Computed values

PBEsol on HSE06 geometries predicts that a germanium atom occupying a lanthanum lattice site (Ge_La) in hexagonal lanthanum oxide (charge 0, spin 1/2, about C3v symmetry, nucleus: La with 7 O at 2.34 to 2.78 Å, 6.65 Å from the atom with the most spin) (remark: this charge is never the stable one; the isotropic part lacks core polarization) has an A_iso(¹³⁹La) of 7.54 MHz and an axial component T of the ¹³⁹La A-tensor (A∥ = a_iso + 2T) of 0.12 MHz.